First-principles data

r2SCAN-L run on CdAs₂O₆ [P3̄1m] finished: formation energy = -1.3 eV per atom
DFT (PBEsol) run on Sc8Zr2ZnHg [I4/mmm], +1% uniaxial strain along [110] finished: lowest optical-branch frequency at the BZ center (negative for an imaginary mode) = 60.15 cm-1
DFT (PBEsol) run on Sc₄GaAl₃N₈ [R3m] finished: elastic constant C33 = 516.7 GPa, elastic constant C44 = 152.6 GPa, ν_VRH = 0.212, longitudinal sound velocity vl (polycrystalline) = 9.773 km/s, transverse acoustic velocity vT in polycrystalline form = 5.907 km/s, Debye characteristic temperature from elastic data = 906.3 K
DFT (PBEsol) run on IrPd₃Al₄ [P4/mmm] finished: bulk modulus K = 187 GPa